zinc blende AlN with In on 16.7% of the cation sites, stress-free, one quasi-random Al40In8N48 cell; r²SCAN+rVV10 (remark: not checked against measurements); energy relative to the wurtzite phase: 33.5 meV per formula unit
amorphous Si3N4 with 4.3 NH2 and 4.3 NH per nm², C atom (bonded to 3 H and N; one of 2 alike) of intact adsorbed HNMe2, coverage 0.86 per nm²; r²SCAN+rVV10 (remark: one small patch, and a learned potential made the glass; the surface is metastable, as it has a lower form); shortest bond length C-H: 1.09 Å; longest bond length C-H: 1.10 Å; bond length C-N: 1.47 Å; height above the adsorbate-free surface's top heavy atom: 0.3 Å
hcp Ru(0001) roughened by 0.5 monolayer of its own atoms on random lattice sites and then with 7.9 O atoms per nm², deposited at random and annealed, mean of 2 samples, 101 Å² surface cell; DFT-r2SCAN; mean Ru-O bond length between added atoms and the substrate: 1.97 Å
the gas-phase reaction MnCp(CO)2(PMe3) → MnCp(CO)2 + PMe3; a collision-limit estimate on ωB97M-V//PBE0-D3(BJ) (remark: not checked against measurements; unsure, as CCSD(T) disagrees; a ground state's spin is unsure); log10 of an upper bound on the high-pressure rate constant in s⁻¹ (200 °C): -0.2; log10 of an upper bound on the high-pressure rate constant in s⁻¹ (300 °C): 3.4; log10 of an upper bound on the high-pressure rate constant in s⁻¹ (400 °C): 6.0
an extra Si atom in amorphous W2C, relaxed from the largest voids, mean over sites; DFT-r2SCAN (remark: a learned potential made the glass); Bader charge of Si (at rest): 0.33 e; Bader volume of Si (at rest): 11.2 Å³; magnetic moment of Si (at rest): 0.0 μB; distance from Si to its nearest atom (at rest): 2.10 Å
Cu (space group Fm-3m, cubic), V substituting for Cu at the unstable stacking fault for 1/6[11-2] slip on (111); PBEsol on r²SCAN geometries (remark: not checked against measurements); segregation energy (on the site nearest the fault plane, negative if bound): 0.000 eV
Ir(111) with a terrace F coverage of 1.0 nm⁻², etch step *Ir + *F → IrF(g) (the Ir is an adatom, and takes F from the terrace), 1.02 nm² cell; r²SCAN+rVV10 (remark: not checked against measurements; another form of the site takes a further ligand with no barrier; the saddle may be that of another motion); activation barrier: 0.27 eV; reverse barrier (from the adsorbed products): 0.48 eV
a 2-atom W cluster on Si(100)-(2×1), with one NH2 and one H on each dimer, and every NH2 on the same side of the row, lowest form found, including any reaction with the surface; HSE06+D3(BJ)//r²SCAN+rVV10 (remark: the same calculation in r2SCAN+rVV10 missed its lab check; an atom lies within the surface; may include a change of the surface itself; includes the cost of raising sunken adatoms to the surface; it reacts with the surface, and a lower structure may well be missing; the program warned about an electronic state); binding energy per atom against isolated adatoms (positive if bound): 0.89 eV
Pb interstitial in a-SiO2, charge +1, mean over cells; DD-PBE0 on r²SCAN geometries (remark: the same calculation in r2SCAN missed its lab check; a learned potential made the glass); barrier to migrate 10 Å from its lowest site: 0.93 eV
SiClF adsorbed on Si-terminated NbSi2(10-12); RPBE//rev-vdW-DF2 (remark: the same calculation in rev-vdW-DF2 missed its lab check); formation energy (against HF(g), SiH4(g), HCl(g) and H2(g)): -1.88 eV
gaseous RuCpEt⁻, doublet, anion of: (cyclopentadienyl)(ethyl)ruthenium; B2GP-PLYP-D3(BJ)//ωB97X-D3(BJ); electronic energy of the quartet relative to the doublet: 0.81 eV
N2* dissociation into 2 N* on the Al/Co-terminated CoAl(110) surface; optB88-vdW//rev-vdW-DF2 (remark: the same calculation in rev-vdW-DF2 missed its lab check); activation barrier from the adsorbed reactant: 2.12 eV; energy of the transition state relative to the gas-phase reactant: 1.21 eV
gallium zinc oxide (amorphous, 1 Ga per 5 Zn), Ga atom (neighbours O at 1.83, 1.84 and 1.89 Å; nearest metal Zn at 2.96 Å; 1.78 Å from the defect) with the most spin in its sphere at an O vacancy (charge +1; the missing O was bonded to 1 Ga and 2 Zn; nearest metals Ga at 1.8 Å, Zn at 1.9 Å, Zn at 2.6 Å, Zn at 2.8 Å and Zn at 2.9 Å); DFT-r2SCAN (remark: a learned potential made the glass; this form is never the stable one in HSE06); net s spin on the atom (in its PAW sphere): 0.088 electrons; net p spin on the atom (in its PAW sphere): 0.096 electrons; net d spin on the atom (in its PAW sphere): 0.008 electrons
gas-phase F-loss channel [OsF5]⁺ → [OsF4]⁺ + F; ωB97M-V//ωB97X-D3(BJ) (remark: not checked against measurements; a ground state's spin is unsure); dissociation energy at 0 K: 3.14 eV
bare molybdenum(110), reaction Mo(NtBu)2(NMe2)2 → Mo(NtBu)(NMe2)2* + NtBu* (Mo(NtBu)2(NMe2)2 = bis(tert-butylimido)bis(dimethylamido)molybdenum) at a full inhibitor layer of (dimethylamino)trimethylsilane (bound by SiMe3(NMe2) → SiC5H14N* + ½ H2; 2.0 per nm²), less one molecule per cell,, 1.54 nm² cell; r²SCAN+rVV10 (remark: not checked against measurements; the inhibitors move aside, over an unknown barrier); transition-state energy (relative to the separated reactants): -2.80 eV; activation barrier (from the adsorbed state): 0.47 eV; shift of the transition-state energy by the inhibitor (inhibited less uninhibited surface, each at its best site): 2.03 eV; reaction energy (from the separated reactants to the adsorbed products): -3.46 eV
Th at the coincidence interface of Ir(111) with bcc Ta(110), one solute atom per 0.77 nm², matched at 6:5 surface cells, rotated by 19.5°, Ta strained by 0.8% and -1.3%; DFT-PBEsol (remark: the same calculation in r2SCAN missed its lab check; an idealized interface, with no sites tried inside the Ta; the conductor would break within itself first); Rice-Wang change in the work of separation per solute atom (negative if embrittling) (solute on the Ir fracture surface): -3.55 eV